Simulation summary

* Al2InSc2N5 [Immm], pressurized to 1.5 GPa: PBEsol a 3.082 Å, unit cell dimension b 4.410 Å, lattice parameter c 15.31 Å, density 5.247 g cm⁻³, mean nearest-neighbour (NN) spacing 2.115 Å, d_min(N–first shell) 2.070 Å
* GeSi3O8 [P2/m], on the lattice of ZrSi3O8: PBE mean nearest-neighbour (NN) spacing 1.846 Å, ⟨d_NN⟩ (Ge site, 6-fold coordination) 1.946 Å
* Zn5Mg3Se2Te6 [R3m]: PET-OMat-S (machine-learned potential) (remark: without LO-TO splitting) ω_max(Γ) 287 cm⁻¹
* HfS3 [P21/m], ε_[001] = -3%, uniaxial: CHGNet 0.3.0+D3(BJ) (machine-learned potential) atomic volume 19.3 Å3/atom
* AgCrTaO4 [P4322]: PBE+U net magnetization 0.00 μ_B/atom
* InF3 [Pm-3m], (110) biaxial strain, ε_∥ = -3%, ε_⊥ = 0: LDA elastic strain energy 24.00 meV per atom, mean in-plane normal stress in the tension-positive convention -7.926 GPa
* CrV2Zn2O8 [Cmce]: PBE+U atomic volume 11.6 Å3/atom
* Cu2TeSe [P-6m2], -3% biaxial strain parallel to (0001): MS2 mean density of states in a window of roughly ±0.2 eV centred on E_F 0.536 states/eV per atom, elastic strain energy 10.63 meV per atom, mean in-plane normal stress in the tension-positive convention -2.685 GPa